| crystal | case | theory | remark | shortest bond from adsorbate Cl to surface W [angstrom] | shortest bond from adsorbate Mo to surface W [angstrom] | shortest bond from adsorbate O to surface W [angstrom] | largest change in Mo-O bond length on adsorption [angstrom] | largest change in Mo-Cl bond length on adsorption [angstrom] |
|---|---|---|---|---|---|---|---|---|
| MoO2Cl2 adsorbed on bare W(110) | coverage 0.88 per nm², intact | r2SCAN+rVV10 | partly dissociated, with a bond stretched by over 18%; at best metastable, as a reacted form is lower in r2SCAN+rVV10 | 2.54 | 2.36 | 2.06 | 0.437 | 0.383 |